Crystal; Symmetry; System; Theory; Remark; Electron effective mass [m_e]
Sb2Te3; -; sheet; r2SCAN; -; 0.11
ordered Hf0.5Zr0.5GeO4; I-4, tetragonal; -; LDA; -; 0.78
LuGaO3; R3c, rhombohedral; -; r2SCAN; -; 0.38
Na5Ag3Se4; P-43m, cubic; -; r2SCAN; -; 0.14
MgZnCdO3; Cm, monoclinic; -; PBE; -; 0.17
SrY2B2O7; R32, rhombohedral; -; PBE; -; 0.59
ordered W0.5Mo0.5STe; Cm, monoclinic; sheet, layer count 2; rev-vdW-DF2; -; 0.51
BaSrS3; I41md; -; PBEsol; doubtful; 0.60
hexagonal MoTe2; -; sheet, layer count 2; rev-vdW-DF2; -; 0.54
ordered Mg0.75Zn0.25F2; Immm, orthorhombic; -; PBEsol; -; 0.52
GaAlInP2As; Cm, monoclinic; -; LAK; doubtful; 0.21
ordered Hf0.5Zr0.5PCl; Pm, monoclinic; sheet, number of layers: 1; PBE; doubtful; 3.99
Zr2Se3S; -; sheet; GFN1-xTB (tight binding); -; 1.46
alpha-ZrNBr; -; -; LDA; doubtful; 0.43
Sn2PtSSe5; Cm, monoclinic; -; r²SCAN+D3(BJ); doubtful; 0.49
Y3ScHfZrO10; Cm; -; r2SCAN; -; 0.60
Sn2GeSe6; C2/m, monoclinic; sheet, layer count 2; r²SCAN+D3(BJ); -; 0.32
AlNbO4; Cmc21, orthorhombic; -; PBE; -; 2.04
ordered SnS1.5Se0.5; C2/m, monoclinic; sheet, layer count 2; PBE+D3(BJ); doubtful; 0.37
ZnInGaTe4; I-4; -; WC; -; 0.09
Ga2ScAs3; Cm, monoclinic; -; PBE; -; 0.07
Al3PAs2; I-4m2, tetragonal; -; PBE+D3; doubtful; 0.33
Cd2AlIn3O8; R-3m; -; PBE; -; 0.18
PtS2; P-3m1; sheet, 1 layer; PBEsol; -; 0.40